Computed values

Q: What does DFT (r2SCAN) give for a random substitutional alloy of Ag0.25Cu1.75ZnSiS4 (space group #7)?
A: The mixing energy is 5.6 meV/atom, the interaction parameter is 0.206 eV per shared site, the density is 4.09 g/cm³ and the volume above Vegard's law is 0.0 %.

Q: What does DFT (r2SCAN) give for a random alloy of Gd2Ti1.25Sn0.75O7 (space group Fd-3m)?
A: The mixing energy is 4.8 meV/atom, the interaction parameter is 0.114 eV per shared site, the net spin moment is 0.00 μB/atom, the density is 7.01 g/cm³ and the volume above Vegard's law is 0.1 %.

Task: estimate the r2SCAN+rVV10 result for a random alloy of W0.75Zr0.25S2 (space group R3m).
Answer: mixing energy 70.3 meV/atom, interaction parameter 1.125 eV per shared site, density 6.55 g/cm³ and volume above Vegard's law -1.1 %

Task: estimate the r2SCAN+rVV10 result for a random alloy of Pt0.952Ti0.048Se2 (space group P-3m1).
Answer: mixing energy 10.7 meV/atom, interaction parameter 0.706 eV per shared site, net spin moment 0.00 μB/atom, density 8.91 g/cm³ and volume above Vegard's law 1.3 %

Task: estimate the r2SCAN+U result for a random substitutional alloy of BaMo0.25Zr0.75O3 (space group #221).
Answer: mixing energy -1.5 meV/atom, interaction parameter -0.040 eV per shared site, net spin moment 0.00 μB/atom, density 6.33 g/cm³ and volume above Vegard's law 0.3 %

Task: estimate the DFT (r2SCAN) result for a random substitutional alloy of SrZr0.25Sn0.75O3 (space group #140) (remark: The cell didn't keep the structure that is given, since the atoms of one kind of site moved 0.32 Å together, so its values are those of a distorted form).
Answer: mixing energy -10.6 meV/atom, interaction parameter -0.284 eV per shared site, density 6.12 g/cm³ and volume above Vegard's law 0.2 %

Q: What does DFT (r2SCAN) give for a random alloy of YV0.25As0.75O4 (space group I41/amd)?
A: The mixing energy is -0.4 meV/atom, the interaction parameter is -0.014 eV per shared site, the density is 4.67 g/cm³ and the volume above Vegard's law is 0.0 %.

Q: What does DFT (r2SCAN) give for a random alloy of Nb0.5Ti0.5C (space group Fm-3m)?
A: The mixing energy is -30.4 meV/atom, the interaction parameter is -0.243 eV per shared site, the density is 6.38 g/cm³ and the volume above Vegard's law is 0.3 %.